Computed values

PBEsol gives hcp Ta (remark: without LO-TO splitting) a top zone-centre optical mode of 192 cm^-1.
PBEsol gives Zr3Tl (Pm-3n) a DOS near EF (about ±0.2 eV) of 0.960 states/eV per atom, an isotropic shear modulus μ (Hill approximation) of 56.57 GPa, a Young's modulus E in the Hill approximation of 144.6 GPa, a second-order elastic constant C11 of 212.8 GPa, a second-order elastic constant C12 of 56.63 GPa and a second-order elastic constant C44 of 45.49 GPa.